Simulation summary

[r²SCAN+rVV10] Sc3PS2Br2 [Immm]: E_form = -1.98 eV per atom
[DFT-r2SCAN] K2La2USe5 [R-3m]: E_form = -1.96 eV per atom
[r²SCAN+rVV10] dipotassium selenide [P4_2/mnm]: E_form = -1.17 eV per atom; vs lab value: K2Se (CaF2 structure (C1), Fm-3m): formation enthalpy -373 kJ/mol (298 K)
[DFT-PBE] Gd2MgSi2 [P4/mbm]: E_form = -0.71 eV per atom
[DFT-PBE] Cs2CaPdCl6 [I4/mmm]: E_form = -1.69 eV per atom
[r²SCAN+U] TlCrF4 [P4/mbm]: E_form = -2.72 eV per atom
[DFT-r2SCAN] Ba2FeSnO6 [I4/mmm]: E_form = -2.30 eV per atom
[DFT-HSE06] Ba4Lu2Ti2O11 [Fmm2]: E_form = -3.22 eV per atom
[DFT-PBE] CaNi2Si [Pmmn]: E_form = -0.55 eV per atom
[r²SCAN+rVV10] Li2HfI6 [R-3]: E_form = -1.17 eV per atom
[r²SCAN+U] Mg2NiIrO6 [R3]: E_form = -1.80 eV per atom
[r²SCAN+rVV10] Ba4Mo9S22 [P-1]: E_form = -1.28 eV per atom